{"formula": "beta-silicon nitride", "sg": "No. 176", "case": "H_i-Vac_N complex, charge -3, spin 1/2, on the N site with 3 Si at a mean 1.74 Å, about Cs symmetry, nucleus: Si with 4 N at 1.71 to 1.75 Å, 5.01 Å from the atom with the most spin, mean of 2 alike", "xc": "r²SCAN on HSE06 geometries", "net spin on the atom (in its Voronoi cell) [electrons]": 0.015}
{"formula": "L12 LaPd3", "case": "after r2SCAN structural relaxation", "xc": "r²SCAN + Boltzmann transport with a constant relaxation time", "remark": "this method missed its lab check on Hall coefficients for a constant mean free path", "ordinary weak-field Hall coefficient at 295 K (negative if electron-like) [×10⁻¹⁰ m³/C]": 0.770}